First-principles data

At the r2SCAN level, wurtz-stannite CdCu2S4Si shows a wavenumber of the most intense infrared band of 487 cm^-1, an integrated intensity of the strongest infrared absorption band of 527 km/mol, an infrared intensity sum of 2183 km/mol and a highest polar longitudinal optical phonon frequency of 537 cm^-1.